DFT results

According to HSE06 ΔSCF on r²SCAN+rVV10 geometries, a surface Ge atom (bonded to 3 Ge, and to Br of the adsorbate; 0.5 Å below the adsorbate-free surface's top heavy atom; one of 2 alike) beside reacted Br2 (split into 2 × Br (on Ge)) on bare (100)-oriented germanium surface with asymmetric dimers in a primitive (2×2) pattern (0.78 nm⁻² coverage) (remark: its lab check passed, but had no case like this; a 3p hole stands in for the 3d one; other products may be lower) has a core-level Ge 3d5/2 binding energy (from the vacuum level of the adsorbate-free surface, calibrated to one measured line) of 34.24 eV and a core-level Ge 3d5/2 binding-energy shift (relative to the substrate's own line) of 0.42 eV.
According to PBEsol ΔSCF on r²SCAN+rVV10 geometries, a surface Ge atom (bonded to 2 Si and Ge, and to Si of the adsorbate; 0.4 Å below the adsorbate-free surface's top heavy atom) beside reacted Si2H6 (split into SiH3 (on Si) and SiH3 (on Ge)) on pristine Si0.5Ge0.5(100) with buckled dimers in a p(2×2) arrangement (0.82 nm⁻² coverage) (remark: its lab check passed, but had no case like this; one random arrangement of the alloy; a 3p hole stands in for the 3d one; other products may be lower) has a core-level Ge 3d5/2 binding energy (from the vacuum level of the adsorbate-free surface, calibrated to one measured line) of 34.03 eV and a core-level Ge 3d5/2 binding-energy shift (relative to the substrate's own line) of 0.11 eV.